Calculated properties

Be1 Hg3 S4 (P-43m), at 2 GPa
functional: DSH
theoretical minimum direct band gap: 1.671 eV
median energy of optical transitions: 5.844 eV

Fe6 Ga1 Ir1 (R-3m)
functional: DFT-PBEsol
elastic modulus C$_{13}$: 106.1 GPa
elastic modulus C$_{33}$: 398.6 GPa
elastic modulus C$_{44}$: 62.40 GPa
max. atomic spin moment m$_s$: 2.473 μ_B
isotropic Poisson ratio (VRH): 0.336
longitudinal sound velocity v$_l$ (polycrystalline): 5.404 km/s

HfTa3C3Si (R3m)
functional: DFT-HSE06
volume: 12.8 Å^3/atom

Al1 C2 Nb2 Ti1 (P6$_3$/mmc)
functional: DFT-HSE06
elastic modulus C$_{33}$: 357.0 GPa
elastic modulus C$_{44}$: 161.6 GPa
isotropic Poisson ratio (VRH): 0.219
longitudinal sound velocity v$_l$ (polycrystalline): 8.142 km/s
transverse sound velocity v$_t$ of the polycrystalline aggregate: 4.882 km/s
elastic Debye temperature θ$_D$: 686.2 K

Cd1 Pb3 Se4 (Amm2), at 1 GPa
functional: DFT-HSE06
theoretical minimum direct band gap: 1.123 eV
median energy of optical transitions: 3.311 eV

Cr1 F6 Pb1 (R-3m)
functional: LDA+U
theoretical energy gap: 1.85 eV

As1 P1 Rb2 Si1 (Ima2)
functional: DFT-HSE06
conduction-band effective mass: 0.61 m₀

ordered TaW$_{0.5}$Mo$_{0.5}$N$_2$ (P3m1)
functional: PBEsol+DMFT
largest paramagnetic-state d-shell local moment at long times: 0.062 μ_B
largest instantaneous d-shell magnetic moment: 1.651 μ_B
effective mass enhancement: 1.053

Al2 Cu4 Y1 (I4/mmm)
functional: PET-MAD-S 1.6 (machine-learned potential)
elastic modulus C$_{44}$: 56.31 GPa
isotropic Poisson ratio (VRH): 0.266
longitudinal sound velocity v$_l$ (polycrystalline): 5.443 km/s
transverse sound velocity v$_t$ of the polycrystalline aggregate: 3.072 km/s
elastic Debye temperature θ$_D$: 414.8 K

CsRbNaAs (P63mc)
functional: DFT-HSE06
theoretical minimum direct band gap: 0.711 eV

Ni2In-type SrF$_2$ (P6$_3$/mmc), at 3 GPa
functional: DFT-PBEsol
photon energy at which the absorption coefficient reaches 10 μm⁻¹: 7.593 eV
R at 589 nm: 5.958 %
refractive index n (λ = 589 nm): 1.646
k (589 nm): 0.000
refractive index n (λ = 193 nm): 1.851
k (193 nm): 0.008
measured: SrF2 (Fm-3m) at ambient pressure: refractive index 1.44 (nominal over transparency range)

Al1 Ga1 S2 Te1 (P4$_3$)
functional: DFT (LDA)
remark: doubtful: it includes the strain energy of another functional's geometry
E − E(Pmm2 ordering): 0.163 meV/atom

Ba2SiSSe3 (P21/m)
functional: DFT-HSE06
theoretical energy gap: 3.33 eV

Al1 Ga4 In1 N6 (P3), -0.5% uniaxial strain along [0001]
functional: r2SCAN+D3(BJ)
volume: 11.9 Å^3/atom

Pd1 Sb3 Sc2 (P-4m2), -0.75% biaxial strain in the (001) plane
functional: DFT-r2SCAN
length of lattice vector a: 3.895 Å
c lattice constant: 8.940 Å
mass per unit volume: 6.876 g/cm³
mean nearest-neighbor separation: 2.909 Å
min. Sb–1NN distance: 2.754 Å
longest Sb–neighbour distance in the first coordination sphere: 3.408 Å

Mn1 Se3 V1 (P2$_1$/m)
functional: DFT-HSE06
remark: doubtful: it includes the strain energy of another functional's geometry
E$_{form}$: -0.85 eV per atom

Br2 Cl4 Ti3 (P3m1), on the lattice of Zr3Br2Cl4
functional: HSE06+D3
theoretical energy gap: 0.48 eV

C3H9ClSi (P21/m), +5.4% shear strain between [001] and [010]
functional: DFT (LDA)
remark: doubtful
harmonic mean of the directional hole effective masses: 2.198 m₀

Au2 Co3 Mn2 N1 Ni1 (Fmm2), -2.25% biaxial strain in the (001) plane
functional: DFT-PBEsol
DOS near E$_F$ (about ±0.2 eV): 0.716 states/eV per atom
spin polarisation in the vicinity of the Fermi level: -23.76 %
max. atomic spin moment m$_s$: 2.608 μ_B
E$_{strain}$: 11.96 meV/atom
mean in-plane stress (negative in compression): -7.788 GPa

BaLuP2O8 (P-3m1)
functional: BEEF-vdW
DOS near E$_F$ (about ±0.4 eV): 0.818 states/eV per atom

TeS (P1), at 2 GPa
functional: DFT-PBEsol
length of lattice vector a: 3.935 Å
length of lattice vector b: 4.001 Å
c lattice constant: 10.53 Å
mass per unit volume: 5.489 g/cm³
mean nearest-neighbor separation: 2.401 Å
longest S–neighbour distance in the first coordination sphere: 2.558 Å

Fe2CoPt (P-6m2)
functional: MACE-MPA-0 (machine-learned potential)
lowest zone-center optical phonon frequency (negative if imaginary): 61.83 1/cm

Ni1 Ru3 W2 (Cm), +1.2% biaxial strain in the (100) plane
functional: DFT-HSE06
theoretical energy gap: 0.00 eV

2H-WTe2 (P63/mmc), +1.5% uniaxial strain along [11-20]
functional: HSE06+BSE
median energy of optical transitions: 3.250 eV

Al5 Nb1 Ta2 (I4/mmm)
functional: DFT-HSE06
DOS near E$_F$ (about ±0.2 eV): 0.274 states/eV per atom

Hg1 Pb1 Se2 (P4/mmm)
functional: r2SCAN+rVV10
DOS near E$_F$ (about ±0.2 eV): 0.281 states/eV per atom

WMn2Zn (P4/mmm)
functional: DFT (LDA)
volume: 12.2 Å^3/atom

Ba4Co (Pm-3m)
functional: DFT-r2SCAN
E$_{form}$: 0.34 eV per atom

Cs2 O2 Pd1 (Immm)
functional: SevenNet-l3i5+D3(BJ) (machine-learned potential)
remark: without LO-TO splitting
highest phonon wavenumber at q = 0 (without LO–TO splitting): 431 1/cm

HfVAl2N2 (Amm2)
functional: MACE-MPA-0 (machine-learned potential)
lowest zone-center optical phonon frequency (negative if imaginary): -88.42 1/cm

Al1 In1 Te6 Zn3 (R3)
functional: evGW0@PBEsol
theoretical energy gap: 2.10 eV

F2 H1 Tl1 (P6$_3$/mmc)
functional: DFT-HSE06
elastic modulus C$_{13}$: 17.39 GPa
elastic modulus C$_{33}$: 32.03 GPa
elastic modulus C$_{44}$: 2.20 GPa
isotropic Poisson ratio (VRH): 0.416
longitudinal sound velocity v$_l$ (polycrystalline): 2.249 km/s